Calculated properties

1. Al(CH3CH(CH2)CH3)3 adsorbed on Al/Ni-terminated NiAl(110) precovered with 1.2 iPr-dad per nm², 1.64 nm² cell, iPr-dad: 1,4-diisopropyl-1,4-diazabutadiene: rev-vdW-DF2 r_max(Al–C), adsorbate-internal bonds 2.00 Å, max. C-C bond length (adsorbate) 1.54 Å